Li2EuSe2 (space group P-3m1) by r2SCAN+rVV10 -> E_form -1.77 eV atom⁻¹